Computed values

NiAs-type STi, -2.4% biaxial strain in the (10-10) plane, other dimensions held by MACE-MPA-0 (machine-learned potential) => lowest Γ-point phonon frequency excluding acoustic modes (imaginary reported as negative) 226.4 1/cm
FeNaO₃ (#167) by CHGNet 0.3.0 (machine-learned potential) (remark: not the ground state) => lowest Γ-point phonon frequency excluding acoustic modes (imaginary reported as negative) 38.47 1/cm
Ca4La4IrRu (I4/mmm), +1% biaxial strain in the (001) plane by r²SCAN => lowest Γ-point phonon frequency excluding acoustic modes (imaginary reported as negative) -48.94 1/cm
half-Heusler VCoSn (F-43m) by HSE06 => lowest Γ-point phonon frequency excluding acoustic modes (imaginary reported as negative) 232.2 1/cm
FeNiPt₂ (#123), -0.5% biaxial strain in the (001) plane by HSE06 => lowest Γ-point phonon frequency excluding acoustic modes (imaginary reported as negative) 101.8 1/cm
Sc3MgGa2 (P4/mmm), on the lattice of Sc3ZnGa2 by PET-OMAD-S (machine-learned potential) => lowest Γ-point phonon frequency excluding acoustic modes (imaginary reported as negative) 115.8 1/cm
CaLiSn (#139), on the lattice of CaLiBi by WC => lowest Γ-point phonon frequency excluding acoustic modes (imaginary reported as negative) 56.80 1/cm
PtTe₂ (#164), -1.6% biaxial strain in the (0001) plane by r²SCAN => lowest Γ-point phonon frequency excluding acoustic modes (imaginary reported as negative) 119.7 1/cm
As₄Ga₃In (#121), at 6 GPa by CHGNet 0.3.0 (machine-learned potential) => lowest Γ-point phonon frequency excluding acoustic modes (imaginary reported as negative) 32.23 1/cm
Ti4CuC2Sb (P-6m2) by PET-OMat-S (machine-learned potential) => lowest Γ-point phonon frequency excluding acoustic modes (imaginary reported as negative) 71.71 1/cm
AlMnOs (#129), +2% uniaxial strain along [100] by PBEsol => lowest Γ-point phonon frequency excluding acoustic modes (imaginary reported as negative) 126.0 1/cm
TiRuAl2 (Fm-3m) by PET-OMat-S (machine-learned potential) => lowest Γ-point phonon frequency excluding acoustic modes (imaginary reported as negative) 113.9 1/cm